Formula & Space group & Method & Remark & Result \\
\hline
RuTa gate electrode on amorphous HfSiO$_4$ & - & r2SCAN with HSE06 band edges & a learned potential made the glass; doubtful & barrier height Φ$_{Bp}$ 4.51 eV \\
Fm-3m PbF2(110) on Fm-3m SnF3(110), fit 2 & - & r2SCAN+rVV10 & - & separation work 0.653 J/m²; minimum distance across the interface d$_{min}$ 2.11 Å; interfacial dipole energy -1.69 eV \\
hafnium iron antimonide (HfFeSb) & F$\bar{4}$3m, No. 216 & DFT-r2SCAN & - & maximum on-site magnetic moment 1.52 μB; magnetic polarization J 0.20 T; absolute DOS spin polarization at E$_F$ 100 %; ferromagnetic stabilization energy relative to the lowest competing magnetic order 23 meV per magnetic atom \\
tetragonal NiF$_2$(100) on top of tetragonal TeO$_2$(101) & - & r2SCAN+rVV10 & - & separation work 0.547 J/m²; minimum distance across the interface d$_{min}$ 2.06 Å; interfacial dipole energy 1.39 eV \\